crystal	case	theory	remark	ΔEB(O 1s, initial state) with respect to the pristine-film O average [eV]	O 1s binding energy shift in the initial-state approximation, relative to the same atom without the defect [eV]
amorphous In-Zn mixed oxide with a molar In-to-Zn ratio of 1:5	O atom (bonded to 1 In and 3 Zn; 3.33 Å from the defect) at an O vacancy (charge +2; the missing O was bonded to 4 Zn; nearest metals Zn at 2.1 Å, Zn at 2.4 Å, Zn at 2.5 Å, Zn at 3.1 Å and Zn at 3.2 Å)	r²SCAN	not checked against measurements; a learned potential made the glass; includes a lasting rearrangement of the glass; without the cell's charged background, about 0.2 eV higher per unit of positive charge; with the core hole its sign may differ	-0.06	0.25
amorphous Ga-Zn mixed oxide with a molar Ga-to-Zn ratio of 2:1	O atom (bonded to 2 Ga and 2 Zn; 3.49 Å from the defect) at an O vacancy holding two H (charge +2; as one H on metal and a hydroxyl; the missing O was bonded to 2 Ga and 2 Zn; nearest metals Ga at 1.7 Å, Ga at 2.3 Å, Zn at 2.4 Å, Zn at 2.5 Å and Ga at 3.5 Å)	r²SCAN	not checked against measurements; a learned potential made the glass; without the cell's charged background, about 0.2 eV higher per unit of positive charge; with the core hole its sign may differ	0.12	0.21
amorphous In-Ga mixed oxide with a molar In-to-Ga ratio of 1:5	O atom (bonded to 2 In and 1 Ga; 2.54 Å from the defect) at an O vacancy (charge +2; the missing O was bonded to 1 In and 2 Ga; nearest metals Ga at 1.7 Å, Ga at 2.3 Å, In at 2.5 Å, Ga at 3.0 Å and Ga at 3.2 Å)	r²SCAN	not checked against measurements; a learned potential made the glass; without the cell's charged background, about 0.2 eV higher per unit of positive charge; with the core hole its sign may differ	0.04	0.34
amorphous In-Ga-Zn oxide (In:Ga:Zn = 3:2:1)	O atom (bonded to 3 In; 2.13 Å from the defect) at interstitial H (charge +1; as a hydroxyl; nearest metals In at 2.5 Å, In at 2.5 Å, In at 2.6 Å, In at 3.1 Å and Ga at 3.3 Å)	r²SCAN	not checked against measurements; a learned potential made the glass; without the cell's charged background, about 0.2 eV higher per unit of positive charge; with the core hole its sign may differ	-0.33	0.07
amorphous In-Zn mixed oxide with a molar In-to-Zn ratio of 2:1	O atom (bonded to 4 In; 3.53 Å from the defect) at an O vacancy (charge +2; the missing O was bonded to 3 In; nearest metals In at 2.0 Å, In at 2.0 Å, In at 2.2 Å, In at 3.4 Å and In at 3.4 Å)	r²SCAN	not checked against measurements; a learned potential made the glass; without the cell's charged background, about 0.2 eV higher per unit of positive charge; with the core hole its sign may differ	0.16	-0.18
amorphous phase of In-Ga-Zn-O with 3:1:2 cation stoichiometry	O atom (bonded to 1 In, 1 Ga and 1 Zn; 3.02 Å from the defect) at an O vacancy holding one H (charge -1; as H on metal; the missing O was bonded to 3 In and 1 Ga; nearest metals In at 2.0 Å, Ga at 2.1 Å, In at 2.2 Å, In at 2.2 Å and Zn at 3.3 Å)	r²SCAN	not checked against measurements; a learned potential made the glass; it may ionize in a larger cell; metals trap two of the electrons, and in HSE06 such forms are almost never as stable as charge +1; without the cell's charged background, about 0.2 eV higher per unit of positive charge; with the core hole its sign may differ	-0.47	0.03
amorphous Ga-Zn mixed oxide with a molar Ga-to-Zn ratio of 5:1	O atom (bonded to 3 Ga; 2.65 Å from the defect) at an O vacancy holding one H (charge +1; as H on metal; the missing O was bonded to 3 Ga and 1 Zn; nearest metals Ga at 1.7 Å, Ga at 2.1 Å, Ga at 2.3 Å, Zn at 2.8 Å and Ga at 3.5 Å)	r²SCAN	not checked against measurements; a learned potential made the glass; without the cell's charged background, about 0.2 eV higher per unit of positive charge; with the core hole its sign may differ	0.19	0.40
amorphous In-Ga-Zn oxide (In:Ga:Zn = 2:1:1)	O atom (bonded to 2 In and 1 Ga; 2.02 Å from the defect) at two interstitial H from a split H2 (charge 0; as one H on metal and a hydroxyl; the metals nearest to either H are In at 1.7 Å, Zn at 2.5 Å, Ga at 2.6 Å, In at 2.6 Å and Ga at 3.0 Å)	r²SCAN	not checked against measurements; a learned potential made the glass; the structure isn't a minimum in HSE06; with the core hole its sign may differ	-0.60	-0.31
amorphous In-Zn mixed oxide with a molar In-to-Zn ratio of 1:2	O atom (bonded to 1 In and 3 Zn; 3.52 Å from the defect) at an O vacancy (charge +2; the missing O was bonded to 1 In and 3 Zn; nearest metals Zn at 2.0 Å, Zn at 2.1 Å, Zn at 2.5 Å, In at 2.8 Å and In at 2.9 Å)	r²SCAN	not checked against measurements; a learned potential made the glass; includes a lasting rearrangement of the glass; without the cell's charged background, about 0.2 eV higher per unit of positive charge; with the core hole its sign may differ	0.72	0.30
amorphous Ga-Zn mixed oxide with a molar Ga-to-Zn ratio of 1:2	O atom (bonded to 1 Ga and 2 Zn; 3.71 Å from the defect) at interstitial H (charge -1; as a hydroxyl; nearest metals Ga at 2.5 Å, Zn at 2.6 Å, Ga at 2.7 Å, Zn at 2.7 Å and Zn at 2.7 Å)	r²SCAN	not checked against measurements; a learned potential made the glass; metals trap two of the electrons, and in HSE06 such forms are almost never as stable as charge +1; without the cell's charged background, about 0.2 eV higher per unit of positive charge; with the core hole its sign may differ	-0.51	0.04
amorphous In-Zn mixed oxide with a molar In-to-Zn ratio of 1:1	O atom (bonded to 4 In; 3.34 Å from the defect) at an O vacancy with one H 2.3 Å away (charge -1; as H on metal; the missing O was bonded to 1 In and 3 Zn; the metals nearest to the vacant site are In at 1.5 Å, Zn at 1.7 Å, Zn at 1.9 Å, Zn at 2.4 Å and Zn at 3.4 Å)	r²SCAN	not checked against measurements; a learned potential made the glass; it may ionize in a larger cell; metals trap two of the electrons, and in HSE06 such forms are almost never as stable as charge +1; without the cell's charged background, about 0.2 eV higher per unit of positive charge; with the core hole its sign may differ	-0.14	0.02
amorphous phase of In-Ga-Zn-O with 1:4:1 cation stoichiometry	O atom (bonded to 1 In and 2 Ga; 2.54 Å from the defect) at an O vacancy holding one H (charge -1; as H on metal; the missing O was bonded to 1 In and 3 Ga; nearest metals Ga at 1.8 Å, Ga at 2.0 Å, In at 2.5 Å, Ga at 2.5 Å and Ga at 3.1 Å)	r²SCAN	not checked against measurements; a learned potential made the glass; metals trap two of the electrons, and in HSE06 such forms are almost never as stable as charge +1; without the cell's charged background, about 0.2 eV higher per unit of positive charge; with the core hole its sign may differ	0.16	0.10
amorphous In-Ga mixed oxide with a molar In-to-Ga ratio of 2:1	O atom (bonded to 2 In and 1 Ga; 2.99 Å from the defect) at an O vacancy (charge +2; the missing O was bonded to 4 In; nearest metals In at 2.3 Å, In at 2.4 Å, In at 2.5 Å, In at 2.8 Å and In at 3.0 Å)	r²SCAN	not checked against measurements; a learned potential made the glass; without the cell's charged background, about 0.2 eV higher per unit of positive charge; with the core hole its sign may differ	0.06	0.19
amorphous phase of In-Ga-Zn-O with 2:3:1 cation stoichiometry	O atom (bonded to 1 In and 2 Ga; 2.70 Å from the defect) at an O vacancy holding one H (charge +1; as H on metal; the missing O was bonded to 2 In and 2 Ga; nearest metals Ga at 1.9 Å, Ga at 2.4 Å, In at 2.4 Å, In at 2.8 Å and In at 3.4 Å)	r²SCAN	not checked against measurements; a learned potential made the glass; without the cell's charged background, about 0.2 eV higher per unit of positive charge; with the core hole its sign may differ	0.06	0.16
amorphous InGaZnO4 with a low mass density of 5.53 g cm⁻³	O atom (bonded to 1 Ga and 2 Zn; 3.48 Å from the defect) at interstitial H (charge +1; as a hydroxyl; nearest metals Ga at 2.3 Å, Zn at 2.4 Å, Zn at 2.5 Å, Zn at 2.5 Å and Ga at 2.9 Å)	r²SCAN	not checked against measurements; a learned potential made the glass; without the cell's charged background, about 0.2 eV higher per unit of positive charge; with the core hole its sign may differ	0.11	0.11
amorphous In-Ga-Zn oxide (In:Ga:Zn = 1:1:4)	O atom (neighbours Ga at 1.85 Å (which has 4 O), Zn at 1.94 Å (4 O), In at 2.13 Å (3 O); 2.68 Å from the defect) at an O vacancy holding one H (charge -1; as H on metal; the missing O was bonded to 1 In and 2 Zn; nearest metals Zn at 1.6 Å, Zn at 1.8 Å, In at 1.8 Å, Zn at 2.8 Å and In at 2.9 Å)	r²SCAN	not checked against measurements; a learned potential made the glass; metals trap two of the electrons, and in HSE06 such forms are almost never as stable as charge +1; without the cell's charged background, about 0.2 eV higher per unit of positive charge; with the core hole its sign may differ	-0.36	-0.82